Crystal  Case  Functional  Remark  Result
gas-phase reaction Rh(OH)2F4 + H2O → Rh(OH)3F3 + HF  -  CCSD(T)//ωB97X-D3(BJ)  the same calculation in ωB97M-V missed its lab check on activation energies; a large T1 diagnostic; its basis overbinds saddles with such heavy atoms, so the barrier is probably too low  activation enthalpy ΔH‡ at 298 K (quartet pathway, relative to isolated reactants) 65.4 kJ/mol
β-Si3N4(10-10) with 4.5 NH2 and 4.5 NH per nm²  band of the antisymmetric C-H stretch of CH3 bonded to N (the 2nd highest in wavenumber of 3 such; 4 modes per cell) at the reacting site after the step N-H* + Hf(NMe2)4 → N-Hf(NMe2)3* + HNMe2, 1.3 nm² cell  GGA-PBEsol  not checked against measurements; the product may have lower forms  absolute IR intensity A per cell (E-field perpendicular to the surface) 24 km/mol
Bi atom dissolved interstitially in amorphous Si3N4  charge +1, mean over cells  r²SCAN  a learned potential made the glass  Q_Bader(Bi) at the saddle point of the migration path 0.84 e; E_strain of the glass (transition state of migration) 6.00 eV
the gas-phase dissociation Se(NH2)(NHtBu) → Se(NHtBu) + NH2  -  PBE0-D3(BJ)//ωB97X-D3(BJ)  not checked against measurements  bond dissociation energy at 0 K 2.16 eV
Cl_O defect in amorphous InGaZnO4  at an O site originally bonded to Ga at 1.86 Å, Zn at 1.97 Å, In at 2.21 Å  DD-PBE0  a learned potential made the glass; not checked against measurements; one site in one model; one of its charges may have a lower form; includes a lasting rearrangement of the glass  (1+/1−) level's depth below the conduction band minimum -0.47 eV
amorphous-phase Zr2Al2O7  reaction Zr-O + HBr → Zr-Br + H-O of one molecule with one Zr-O bond, mean over 3 typical bonds  r2SCAN+rVV10  this method missed its lab check on reaction energies; a learned potential made the glass; the search is unsure in glasses with a metal; at some sites the attacked bond doesn't fully break  E(product) − E(empty glass) − E(free molecule) 2.89 eV
reaction HCOOH* → HCO* + OH* on Rh(111) precovered with 1.9 (MeCp) per nm²  1.57 nm² cell  rev-vdW-DF2  this method missed its lab check on clean surfaces' barriers  barrier height from the adsorbed reactant to the transition state 0.35 eV; ETS − E(separately adsorbed products) 0.55 eV
Co diffusion along the coincidence interface of Cu(111) with Ti-terminated TiN(111)  matched at 4:3 surface cells, rotated by 30°, TiN strained by -2.4% and -2.4%  GGA-PBEsol  the same calculation in r2SCAN missed its lab check; an idealized interface  energy of substitutional Co above the most favourable Co configuration there 0.00 eV